Calculated properties

formula, symmetry, system, method, remark, result, experiment
K4MnPtF12 (potassium manganese platinum fluoride), "R-3m, No. 166", -, r2SCAN, -, largest atomic spin magnetic moment 2.474 Bohr magnetons, -
LiYVO4 (lithium yttrium vanadium oxide), "P4/nmm, No. 129", -, r2SCAN, -, largest atomic spin magnetic moment 0.930 Bohr magnetons, -
Sr2Fe2O5 (strontium iron oxide), "P4/mmm, No. 123", -, HSE06, -, largest atomic spin magnetic moment 4.171 Bohr magnetons, "Sr2Fe2O5 (Pnma): ordered moment 4.5 μB (for Fe, 77 K)"
Na2NiO2 (sodium nickel oxide), "I4/mmm, No. 139", -, WC, not the ground state, largest atomic spin magnetic moment 1.285 Bohr magnetons, -
Mg3VRhO6, R-3c, -, PBE+U, -, largest atomic spin magnetic moment 1.950 Bohr magnetons, -
Ag2VO2F, "P-1, No. 2", -, r2SCAN, -, largest atomic spin magnetic moment 1.790 Bohr magnetons, -
SrPbMn4O6, Cmmm, -, PBE+U, -, largest atomic spin magnetic moment 4.176 Bohr magnetons, -
TiVO3, R3c, +2% biaxial strain in the (10-10) plane, r2SCAN, -, largest atomic spin magnetic moment 2.149 Bohr magnetons; E_strain 7.849 meV atom⁻¹; mean biaxial stress (tension positive) 6.349 GPa, -
CdFeF4 (cadmium iron fluoride), "P4/mmm, No. 123", -, r2SCAN, -, largest atomic spin magnetic moment 3.723 Bohr magnetons, -
Ba2HfMnO6 (barium hafnium manganese oxide), "P4/mmm, No. 123", -, PBE+U, -, largest atomic spin magnetic moment 3.560 Bohr magnetons, -
SrLa3VO8 (strontium lanthanum vanadium oxide), "Cmcm, No. 63", -, PBE+U, -, largest atomic spin magnetic moment 0.000 Bohr magnetons, -
Ba5Ta2V2O15 (barium tantalum vanadium oxide), "P-3m1, No. 164", -, r2SCAN, -, largest atomic spin magnetic moment 0.000 Bohr magnetons, -
intermetallic GdAu, "Pm-3m, No. 221", pressurized to 4 GPa, LDA, -, largest atomic spin magnetic moment 6.904 Bohr magnetons, -
Co4Zr4Ge7, I4/mmm, -, PBE, -, largest atomic spin magnetic moment 0.000 Bohr magnetons, -
Cs2CoSe2O6, "C2/m, No. 12", -, PBE+U, -, largest atomic spin magnetic moment 2.750 Bohr magnetons, -
vanadium(II) chloride, "C2/m, No. 12", -, r2SCAN+rVV10, -, largest atomic spin magnetic moment 2.425 Bohr magnetons, -
CaMnZnF6 (calcium manganese zinc fluoride), "P-31c, No. 163", -, r2SCAN, -, largest atomic spin magnetic moment 4.620 Bohr magnetons, -
Mn3Fe4AgO12, C2/m, -, PBE+U, -, largest atomic spin magnetic moment 4.260 Bohr magnetons, -
manganese selenide, "P6_3/mmc, No. 194", -, HSE06, not the ground state, largest atomic spin magnetic moment 4.296 Bohr magnetons, -
BaLaCo2O6 (barium lanthanum cobalt oxide), "P4/mmm, No. 123", FM state, PBE, doubtful, largest atomic spin magnetic moment 1.773 Bohr magnetons, -
Ba2H6CoO6, P21/c, +3.6% biaxial strain in the (010) plane, r2SCAN, -, largest atomic spin magnetic moment 2.548 Bohr magnetons, -
AuAlCr4S8, F-43m, spins ferromagnetic, HSE06, -, largest atomic spin magnetic moment 3.082 Bohr magnetons, -
CaCuMnF6 (calcium copper manganese fluoride), "P-31c, No. 163", -, r2SCAN, -, largest atomic spin magnetic moment 4.530 Bohr magnetons, -
TiVO4 (titanium vanadium oxide), "Pc, No. 7", +1.5% uniaxial strain parallel to [001], LDA+U, -, largest atomic spin magnetic moment 1.011 Bohr magnetons, -
SrY2CoO5 (strontium yttrium cobalt oxide), "Immm, No. 71", "(001) biaxial strain, ε_∥ = +2.4%, ε_⊥ = 0", PBEsol, "doubtful: the k-mesh, or the interpolation on it, may be too coarse", largest atomic spin magnetic moment 1.787 Bohr magnetons, -
Bi2FeAlO6, R3, -, SCAN, not the ground state, largest atomic spin magnetic moment 4.104 Bohr magnetons, -
Fe6Sn4C (iron tin carbide), "P6_3/mmc, No. 194", -, PBE, -, largest atomic spin magnetic moment 1.510 Bohr magnetons, -
Ni9Zn3O16 (nickel zinc oxide), "C2, No. 5", -, r2SCAN, -, largest atomic spin magnetic moment 1.610 Bohr magnetons, -
ordered Cd2MnSe1.5Te1.5, "Pm, No. 6", (001) plane strained biaxially by -3.6%, r2SCAN, -, largest atomic spin magnetic moment 4.326 Bohr magnetons, -
Na5MnSO2, P4/mmm, -, PBEsol, -, largest atomic spin magnetic moment 4.066 Bohr magnetons, -
Pb3Fe2Ge4O14, P321, -, PBE+U, -, largest atomic spin magnetic moment 4.180 Bohr magnetons, -
CsMnZn3F9 (cesium manganese zinc fluoride), "P-6c2, No. 188", -, PBE+U, -, largest atomic spin magnetic moment 4.680 Bohr magnetons, -